a Ga vacancy near the interface of Al2O3 on As-terminated In0.5Ga0.5As(001) (5.4 Å into the In0.5Ga0.5As from interface 1, the upper As-terminated (001) face of In0.5Ga0.5As against Al2O3, at a site bonded to 4 As) was studied in TASK (remark: one site in one model; shallow levels aren't counted; the defect moves or rebonds away from this site), where its lowest-energy charge state with the Fermi level at the In0.5Ga0.5As valence band edge equals 1 e and its stable defect charge state at E_F = E_C of In0.5Ga0.5As equals -3 e.
Within HISS, Ga on As's site near the interface of pseudomorphic In0.5Ga0.5As on InP(001) (6.7 Å into the In0.5Ga0.5As from interface 1, at a site bonded to 2 Ga + 2 In) (remark: one site in one model; shallow levels aren't counted) is found to have a lowest-energy charge state with the Fermi level at the In0.5Ga0.5As valence band edge of 0.00 e and a stable defect charge state at E_F = E_C of In0.5Ga0.5As of -1 e.